| Formula | Space group | Method | Result |
|---|---|---|---|
| C8H12CuN18O6 | P-1, triclinic | r2SCAN+rVV10 | Js 0.027 T |
| Au2La6S | P21/c, monoclinic | DFT-r2SCAN | Js 0.060 T; P(EF) 5 % |
| NpPb2TlCl8 | P2/m, monoclinic | r2SCAN+U | Js 0.12 T |
| Ni10ScCa | Pmmm, orthorhombic | DFT-r2SCAN | Js 0.33 T; P(EF) -60 % |